DFT results

Sn₅PbAs₆ (Cm), keeping the Sn₅GeAs₆ lattice
functional: rVV10
remark: without LO-TO splitting
ω_max(Γ): 211 1/cm

WMo₂S₅Te (P3m1)
functional: SevenNet-l3i5+D3(BJ) (machine-learned potential)
remark: without LO-TO splitting
ω_max(Γ): 448 1/cm

MnB₂ (P6₃/mmc), keeping the WB₂ lattice
functional: HSE06
remark: without LO-TO splitting
ω_max(Γ): 650 1/cm

KCaBr₃ (Cmcm), (001) biaxial strain, ε = -2.25%
functional: HSE06
remark: without LO-TO splitting
ω_max(Γ): 218 1/cm

Ga5N2As2Sb (R3m), +2% biaxial strain in the (0001) plane, other dimensions held
functional: SevenNet-0 (machine-learned potential)
remark: without LO-TO splitting
ω_max(Γ): 518 1/cm

Bi2Te2O7 (C2/m), -1% uniaxial strain along [100]
functional: r2SCAN
remark: without LO-TO splitting
ω_max(Γ): 716 1/cm

La₂BiO₂ (I4/mmm), biaxially strained by +1.6% in the (001) plane, cell otherwise fixed
functional: HSE06
remark: without LO-TO splitting
ω_max(Γ): 419 1/cm

V₃Zn₄ (P6/mmm)
functional: PET-MAD-S 1.6 (machine-learned potential)
remark: without LO-TO splitting
ω_max(Γ): 273 1/cm

TaMn₄Ru (F4̄3m), (111) biaxial strain, ε = -1%
functional: r2SCAN
remark: without LO-TO splitting
ω_max(Γ): 294 1/cm

Ti₄Si₂CN (P3̄m1)
functional: PET-OMat-S (machine-learned potential)
remark: without LO-TO splitting
ω_max(Γ): 639 1/cm

Sc2SnP (Cmcm)
functional: PBEsol
remark: without LO-TO splitting
ω_max(Γ): 373 1/cm

TaMoSiC₃ (P3m1)
functional: PBEsol
remark: without LO-TO splitting
ω_max(Γ): 731 1/cm

InAl₃P₄ (P3m1), shear strain of +4.5% between the [0001] and [11̄00] directions
functional: r2SCAN
remark: without LO-TO splitting
ω_max(Γ): 461 1/cm

Nb2Pd (I4/mcm), -2.4% biaxial strain in the (001) plane
functional: HSE06
remark: without LO-TO splitting
ω_max(Γ): 300 1/cm

In₄N₂AsSb (Pmm2)
functional: PET-OMAD-S (machine-learned potential)
remark: without LO-TO splitting
ω_max(Γ): 422 1/cm

Co₂Fe₃ (C2/m)
functional: MEAM (force field)
remark: without LO-TO splitting
ω_max(Γ): 300 1/cm

In₂GaAlAs₄ (P3m1), keeping the In₂GaAlP₄ lattice
functional: r2SCAN
remark: without LO-TO splitting
ω_max(Γ): 407 1/cm

InAl₂GaAs₂Sb₂ (Pm)
functional: PBEsol
remark: without LO-TO splitting
ω_max(Γ): 350 1/cm

Zn₄SeSPo₂ (I4̄)
functional: PBEsol
remark: without LO-TO splitting
ω_max(Γ): 286 1/cm

FrScO₂ (I4̄2d)
functional: PBEsol
remark: without LO-TO splitting
ω_max(Γ): 751 1/cm

Zn₂HgSe₂Te (Cm)
functional: PBEsol
remark: doubtful: it relaxed to a cell whose proportions differ from the given one's by over 8%; without LO-TO splitting
ω_max(Γ): 209 1/cm

Ti5Re3 (P4/mmm)
functional: PET-MAD-S 1.6 (machine-learned potential)
remark: without LO-TO splitting
ω_max(Γ): 320 1/cm

ZrWS₃Se (P3m1)
functional: rVV10
remark: without LO-TO splitting
ω_max(Γ): 357 1/cm

InGa₄N₂As₃ (R3m)
functional: PBEsol
remark: without LO-TO splitting
ω_max(Γ): 582 1/cm

Sc₂Ni₂Si (Immm), (001) biaxial strain, ε = -1.5%
functional: HSE06
remark: without LO-TO splitting
ω_max(Γ): 397 1/cm

LaAg₂Si₂ (I4/mmm)
functional: r2SCAN
remark: without LO-TO splitting
ω_max(Γ): 425 1/cm

PdAuZn₁₀ (C2/m)
functional: r2SCAN
remark: without LO-TO splitting
ω_max(Γ): 207 1/cm

TiPtHg (P4/nmm), shear strain of +1.2% between the [100] and [001] directions
functional: PBEsol
remark: without LO-TO splitting
ω_max(Γ): 263 1/cm

Pb₂STe (R3̄m), P = 2 GPa
functional: r2SCAN+rVV10
remark: without LO-TO splitting
ω_max(Γ): 179 1/cm

BaLaNO (R3m), (101̄0) biaxial strain, ε = +1.5%
functional: HSE06
remark: without LO-TO splitting
ω_max(Γ): 457 1/cm

RbYS2 (P63/mmc)
functional: r2SCAN
remark: without LO-TO splitting
ω_max(Γ): 313 1/cm

LaZrBiO₆ (P312), keeping the LaZrSbO₆ lattice
functional: PBEsol
remark: without LO-TO splitting
ω_max(Γ): 648 1/cm